Calculated properties

1. Ga₃AgCa₃Ge₂ (P6̄2m): r2SCAN free-carrier plasma frequency 3.38 eV, rms Fermi velocity ⟨v_F²⟩^(1/2) 7.04 ×10⁵ m/s, product of resistivity and mean free path 31.4 ×10⁻¹⁶ Ω m², smallest principal plasma frequency 3.19 eV, maximum plasma frequency 3.73 eV, product of bulk resistivity and mean free path (ρ_0λ) along the optimal axis 24.2 ×10⁻¹⁶ Ω m²